Simulation summary

Pt1 S1 Se1, 2D slab, +2% biaxial strain in its plane / DFT (PBEsol) / computed band gap 1.36 eV